{"compound": "CuAu-I ordered InGaAs2", "space_group": "P-4m2", "system": "Be on Ga's site next to S on As's site, In and Ga in alternate (001) planes (the real alloy is mostly random), charge 0, atom: S with 1 Be at 2.31 Å, 1 Ga at 2.51 Å and 2 In at 2.64 Å, part of the defect", "method": "PBEsol ΔSCF on r²SCAN geometries", "remark": "such values missed their lab check, which had only other elements; one k-point can split like atoms by about 0.3 eV", "ΔE_B(S 2p) relative to S_As (q = +1) [eV]": -0.21}
{"compound": "4H-silicon carbide", "system": "N-S pair (Nᵢ–S_{C}), 4H polytype, charge +1, on the C site with 4 Si at 1.88 to 1.90 Å, atom: S with 4 Si at 2.14 to 2.19 Å and 1 N at 2.64 Å, part of the defect", "method": "PBEsol ΔSCF on r²SCAN geometries", "remark": "such values missed their lab check, which had only other elements", "ΔE_B(S 2p) relative to S_C (q = +2) [eV]": -0.60}
{"compound": "zincblende zinc sulphide", "system": "vacancy-Cl pair (VZn–ClS), charge -1, atom: S with 3 Zn at 2.26 to 2.27 Å, 2.2 Å from the defect", "method": "HSE06 ΔSCF on r²SCAN geometries", "remark": "such values missed their lab check, which had only other elements", "S 2p core-level binding energy shift from the defect-free crystal [eV]": -1.27}
{"compound": "wurtzite AlN", "space_group": "P63mc", "system": "S on N's site next to S on N's site, charge 0, atom: S with 4 Al at 2.14 to 2.25 Å, part of the defect", "method": "HSE06 ΔSCF on r²SCAN geometries", "remark": "such values missed their lab check, which had only other elements", "ΔE_B(S 2p) relative to S_N (q = +1) [eV]": -1.35}